Computed values

rock-salt TiN
functional: DFT-PBE
elastic constant C44: 166.6 GPa
Poisson's ratio (Voigt–Reuss–Hill average): 0.223
vL (polycrystal): 9.948 km/s
aggregate shear-wave velocity VS: 5.941 km/s
Debye temperature from elastic constants: 921.9 K
observed: C44 170 GPa (cubic), Poisson's ratio 0.222 (ceramic, hot isostatically pressed at 180 MPa, about 99.3% dense, vibrating discs), longitudinal speed of sound 9.4 km/s (Brillouin scattering), transverse speed of sound 5.72 km/s (Brillouin scattering), Debye temperature 650 K

ordered AlP0.75As0.25 (No. 121)
functional: GFN1-xTB (tight binding)
elastic constant C44: 47.69 GPa
Poisson's ratio (Voigt–Reuss–Hill average): 0.279
HV (empirical estimate): 5.433 GPa
vL (polycrystal): 6.631 km/s
aggregate shear-wave velocity VS: 3.670 km/s
Debye temperature from elastic constants: 438.3 K